Crystal; Symmetry; System; Method; Remark; Result
YPdAs2; C2/m; Ni substituting for Pd, 1 in 8; r²SCAN; doubtful: the cells may differ in a second way, such as a distortion that only some of them made, so their differences needn't come from the stated change; D(E) averaged from about 0.4 eV below to about 0.4 eV above EF 0.573 states/eV per atom
KTlCdSnTe4; I222; -; HSE; -; "computed minimum vertical band gap 1.925 eV; hole effective mass (harmonic mean over directions) 0.655 m_e"
Sc6ZnSe5; C2/m; -; GGA-PBEsol; without LO-TO splitting; highest-frequency Γ mode without LO–TO splitting 250 cm-1
Hf3Zr2C4N; R-3m; neutral Va_Hf (site 1 of 2), 30-atom cell, from the pure elements; HSE; doubtful: it includes the strain energy of another functional's geometry; ΔEf 9.9 eV
ScInGaN3; Cm; Hf_Sc (site 1 of 2), 1 in 6; mTASK; -; "computed width of the largest electronic gap close to EF 2.118 eV; computed E_LUMO − E_HOMO 0.000 eV"
Zr3Se; -; (110) surface slab, about 8 Å thick; r²SCAN; -; D(E) averaged from about 0.2 eV below to about 0.2 eV above EF 0.949 states/eV per atom
In2Ga3AsSb4(11-20) surface; R3m; 4.4 Å film; HSEsol; -; computed VBM–CBM gap 1.6 eV
Cr12FeRu2; I4/m; -; PET-OMat-S (machine-learned potential); -; "elastic modulus C44 103.0 GPa; Γ-point frequency of the computational cell's topmost phonon branch 318.8 cm-1; energy of mixing ΔE_mix (reference states: Cr4Ru and Cr4Fe, both in space group I4/m) 1.399 meV atom⁻¹; Voigt-Reuss-Hill Poisson ratio ν_VRH 0.287; speed of sound (longitudinal, polycrystalline) 6.612 km s⁻¹; polycrystalline transverse sound velocity 3.612 km s⁻¹"
NaTl2CrCl6(10-10) surface; P-3m1; 11.9 Å film; HSE; -; CBM depth below vacuum 3.5 eV
Ta2PdAl3(10-10) surface; P63/mmc; 13.4 Å film; MS-PBEl; -; D(E) averaged from about 0.2 eV below to about 0.2 eV above EF 0.570 states/eV per atom
TaSeTe; P3m1; sheet, 4 layers; r2SCAN+D3(BJ); -; cleavage energy Ecl 0.5 J/m^2
MgCd2SSe2(100) surface; Imm2; 12.6 Å film; HSE12; -; computed minimum vertical band gap 3.023 eV
AuCu5Sn4; P1; neutral Sn vacancy (site 2 of 4), 30-atom cell; LDA; -; D(E) averaged from about 0.4 eV below to about 0.4 eV above EF 0.347 states/eV per atom
Sr3IrN3; P63/m; O substituting for N, 1 in 12; HSE; -; D(E) averaged from about 0.4 eV below to about 0.4 eV above EF 0.285 states/eV per atom
Nb3Ag2; Fmmm; -; PET-MAD-S 1.6 (machine-learned potential); -; "VRH shear modulus G 40.67 GPa; Young's modulus E in the Hill approximation 111.2 GPa; Voigt-Reuss-Hill Poisson ratio ν_VRH 0.367; speed of sound (longitudinal, polycrystalline) 4.577 km s⁻¹; polycrystalline transverse sound velocity 2.095 km s⁻¹; Debye temperature derived from elastic moduli 269.6 K"
Ga4As3Bi; P-43m; -; PBEsol+D3; -; volume per atom 25 A^3/atom